Calculated properties

compound; case; functional; remark; result
m-ZrO2 (001) slab in vacuum (P21/c, 6 cation layers); 2×1 cell, bare, doped with 1 Mg for Zr and 1 O vacancy per 54 Å² cell, dopants in the outermost cation layer; r2SCAN+rVV10; not checked against measurements; "solution energy (taking up rock-salt MgO and giving off monoclinic ZrO2) 0.088 eV per Mg; change on doping in the vacuum-level step (face near the dopants minus far face) -0.57 eV"
freestanding (110)-oriented rutile TiO2 (P42/mnm) film 6 cation layers thick; 2×1 cell, bare, doped with 1 Mg for Ti and 1 O vacancy per 38 Å² cell, dopants in the middle layers; LDA on r2SCAN+rVV10 geometries; not checked against measurements; "solution energy (taking up rock-salt MgO and giving off rutile TiO2) 1.472 eV per Mg; magnitude of the change on doping in the vacuum-level step 0.33 eV"